Computed values

compound	case	functional	remark	result
OH-terminated amorphous HfO2 (6.7 OH nm⁻²)	reaction [C6H13S]* + HfCl4 → Cl* + [C6H13S]HfCl3 at a full inhibitor layer of hexanethiol (bound by HexSH + OH* → C6H13S* + H2O; 4.2 per nm²), less one molecule per cell,, A = 1.19 nm² per cell	r2SCAN+rVV10	not checked against measurements; a lower path may exist; from a constrained structure, not a true saddle; one patch of a glass that a learned potential made; the products lie above the transition state; the top may be a constrained point on the way into the layer	transition-state energy referenced to the reactants at infinite separation -0.51 eV
OH-terminated amorphous SiO2 (4.1 OH nm⁻²)	reaction O-H* + HfCl4 → O-HfCl3* + HCl at a full inhibitor layer of butyl(dimethylamino)dimethylsilane (bound by SiMe2(nBu)(NMe2) + H* → SiC6H15* + C2H7N; 2.1 per nm²), less one molecule per cell,, A = 1.45 nm² per cell	rev-vdW-DF2//r2SCAN+rVV10	not checked against measurements; one patch of a glass that a learned potential made; the slab has a lower form	transition-state energy referenced to the reactants at infinite separation -0.23 eV; reaction barrier from the adsorbed state 0.53 eV; TS energy on the inhibited surface relative to that on the uninhibited surface, each at its best site 0.23 eV; reaction energy to the adsorbed products, relative to the separated reactants -0.57 eV; ΔE, separated reactants → separated products -0.29 eV
clean tungsten (110) surface	reaction Ru(EtCp)2 → Ru(EtCp)* + EtCp* (Ru(EtCp)2 = bis(ethylcyclopentadienyl)ruthenium) at a full inhibitor layer of bis(dimethylamino)dimethylsilane (bound by SiMe2(NMe2)2 → SiC4H12N* + C2H6N*; 1.3 per nm²), A = 1.48 nm² per cell	r2SCAN+rVV10	not checked against measurements; from a constrained structure, not a true saddle; the inhibitors move aside, over an unknown barrier	transition-state energy referenced to the reactants at infinite separation 1.89 eV; reaction barrier from the adsorbed state 2.65 eV; TS energy on the inhibited surface relative to that on the uninhibited surface, each at its best site 5.30 eV
amorphous Si3N4 with surface densities of 4.3 NH2 and 4.3 NH per nm²	reaction [C5HF6O2]* + Hf(NMe2)4 → NMe2* + [C5HF6O2]Hf(NMe2)3 (Hf(NMe2)4 = tetrakis(dimethylamido)hafnium) at a full inhibitor layer of hexafluoroacetylacetone (enol) (bound by Hhfac + NH2* → C5HO2F6* + NH3; 1.7 per nm²), less one molecule per cell,, A = 1.16 nm² per cell	HSE06-D3(BJ)//r2SCAN+rVV10	not checked against measurements; from a constrained structure, not a true saddle; its edge-sharing tetrahedra may be unusually reactive; one patch of a glass that a learned potential made; the slab has a lower form	transition-state energy referenced to the reactants at infinite separation 1.84 eV; reaction barrier from the adsorbed state 2.90 eV
OH-terminated amorphous Al2O3 (7.2 OH nm⁻²)	reaction [C4H9O3P]H* + Ru(EtCp)2 → [C4H9O3P]Ru(EtCp)* + EtCpH (Ru(EtCp)2 = bis(ethylcyclopentadienyl)ruthenium) at a full inhibitor layer of butylphosphonic acid (bound by BuPO3H2 + OH* → PC4H10O3* + H2O; 5.4 per nm²), A = 1.11 nm² per cell	HSE06-D3(BJ)//r2SCAN+rVV10	not checked against measurements; an unconfirmed saddle; one patch of a glass that a learned potential made; the reference layer relaxed to a lower form; the slab has a lower form	transition-state energy referenced to the reactants at infinite separation 3.31 eV; reaction barrier from the adsorbed state 4.05 eV
clean ruthenium (0001) surface	reaction Ru(cymene)(chd) → C16H21Ru* + H* (by C-H scission; Ru(cymene)(chd) = (1,3-cyclohexadiene)(p-cymene)ruthenium) at a full inhibitor layer of bis(dimethylamino)dimethylsilane (bound by SiMe2(NMe2)2 → SiC6H17N2* + ½ H2; 1.9 per nm²), A = 1.57 nm² per cell	r2SCAN+rVV10	not checked against measurements; an unconfirmed saddle; the inhibitors move aside, over an unknown barrier	transition-state energy referenced to the reactants at infinite separation 1.32 eV; reaction barrier from the adsorbed state 2.09 eV; TS energy on the inhibited surface relative to that on the uninhibited surface, each at its best site 3.68 eV
clean TiN(100) surface	reaction [C2H3O2]* + Ru(PhEt)(Et-chd) → [C2H3O2]Ru(PhEt)* + Et-chd (Ru(PhEt)(Et-chd) = (1-ethyl-1,4-cyclohexadiene)(ethylbenzene)ruthenium) at a full inhibitor layer of acetic acid (bound by AcOH → C2H3O2* + ½ H2; 5.6 per nm²), A = 1.78 nm² per cell	optB88-vdW//r2SCAN+rVV10	not checked against measurements; from a constrained structure, not a true saddle	transition-state energy referenced to the reactants at infinite separation 4.38 eV
clean molybdenum (110) surface	reaction Hf(NMe2)4 → C8H23HfN4* + H* (by C-H scission; Hf(NMe2)4 = tetrakis(dimethylamido)hafnium) at a full inhibitor layer of butanal (bound by butanal → C4H7O* + ½ H2; 5.9 per nm²), A = 1.54 nm² per cell	rev-vdW-DF2//r2SCAN+rVV10	not checked against measurements; a higher saddle may lie on the way	transition-state energy referenced to the reactants at infinite separation 2.83 eV; reaction barrier from the adsorbed state 3.35 eV; TS energy on the inhibited surface relative to that on the uninhibited surface, each at its best site 5.65 eV
clean copper (111) surface	reaction Si2Cl6 → Si(SiCl3)Cl2* + Cl* at a full inhibitor layer of butanethiol (bound by BuSH → C4H9S* + ½ H2; 6.1 per nm²), less one molecule per cell,, A = 1.48 nm² per cell	r2SCAN+rVV10	not checked against measurements	transition-state energy referenced to the reactants at infinite separation 0.95 eV; reaction barrier from the adsorbed state 1.52 eV; TS energy on the inhibited surface relative to that on the uninhibited surface, each at its best site 0.95 eV